Calculated properties

| Compound | System | Theory | Remark | Result |
|---|---|---|---|---|
| H-covered Ge(001)-2×1 | neutral In atom on Ge's site, 1.28 nm² cell | HSE06-D3(BJ)//r2SCAN+rVV10 | r2SCAN+rVV10 missed its lab check | ΔE(9→top), negative when favorable -0.08 eV; ΔE_seg (L9 → L2), <0 favourable -0.06 eV; segregation energy to the 3rd atomic layer from the 9th, between the dimer rows (negative = energetically favored) -0.36 eV; energy of the atom in the third layer under a dimer row relative to the ninth layer 0.34 eV; segregation energy from the ninth to the fourth atomic layer (between the dimer rows), negative if favourable -0.15 eV; segregation energy from the ninth to the fourth atomic layer (under a dimer row), negative if favourable 0.30 eV |
| Br-passivated Si(001)-(2×1) | neutral S atom on Si's site, 2.36 nm² surface cell | HSE06-D3(BJ)//r2SCAN+rVV10 | r2SCAN+rVV10 missed its lab check; includes a rearrangement of the surface; other bonds change too | ΔE(9→top), negative when favorable -0.03 eV |
| clean Si(001)-2×1, calculated in a cell of four dimers | neutral Pb atom on Si's site, 1.18 nm² cell | r2SCAN+rVV10 | this method missed its lab check | ΔE(9→top), negative when favorable -1.74 eV; ΔE_seg (L9 → L2), <0 favourable -0.51 eV; segregation energy to the 3rd atomic layer from the 9th, between the dimer rows (negative = energetically favored) -0.42 eV; energy of the atom in the third layer under a dimer row relative to the ninth layer -0.23 eV; segregation energy from the ninth to the fourth atomic layer (between the dimer rows), negative if favourable -0.29 eV; segregation energy from the ninth to the fourth atomic layer (under a dimer row), negative if favourable 0.09 eV |
| H-passivated Ge(001)-(2×1) | neutral N atom on Ge's site, 1.28 nm² surface cell | HSE06-D3(BJ)//r2SCAN+rVV10 | r2SCAN+rVV10 missed its lab check; may include the trapping of the dopant's carrier | ΔE(9→top), negative when favorable -1.59 eV; energy of the atom in the third layer under a dimer row relative to the ninth layer -0.66 eV; segregation energy from the ninth to the fourth atomic layer (under a dimer row), negative if favourable -0.38 eV; segregation energy from the ninth to the sixth atomic layer, negative if favourable -0.03 eV; segregation energy from layer 9 to the outermost layer with the H at that surface site desorbed as ½ H2, negative if favored -1.37 eV |